compound; space group; method; result
Zr6PtSb2; #189; r2SCAN meta-GGA; "ħω_p 3.22 eV; root-mean-square Fermi velocity 3.63 ×10⁵ m/s; bulk resistivity × electron mean free path 17.9 ×10⁻¹⁶ Ω m²; lowest plasma frequency ω_p 1.80 eV; maximum Drude plasma frequency 4.96 eV; ρλ product along the best axis 7.69 ×10⁻¹⁶ Ω m²"
YNi2Ir3; #191; HSE06 hybrid DFT; calculated band gap 0.00 eV